formula, case, theory, remark, result
"freestanding (010)-oriented ZrO2 thin film 2 cation layers thick, cut from the ferroelectric orthorhombic Pca2_1 phase", "polarization along c, H2O adsorbed on both sides, 2 per side per 27 Å² surface cell", r2SCAN+rVV10, "this method missed its lab check; rough, as the bare film leaves this phase", adsorption energy per H2O relative to the bare film (negative if favorable) -1.381 eV
"freestanding (001)-oriented HfO2 thin film 6 cation layers thick, cut from the ferroelectric orthorhombic Pca2_1 phase", "polar along c, each face with 1 NH in place of 1 O per 26 Å² surface cell, polarity labels refer to the as-cut slab", LDA on r2SCAN+rVV10 geometries, "not checked against measurements; the film left that phase as it relaxed, and what it became depends on the search; rough, as the bare film leaves this phase", E(products) − E(reactants) per O replaced by NH when the bare slab reacts with NH3 and liberates H2O 1.069 eV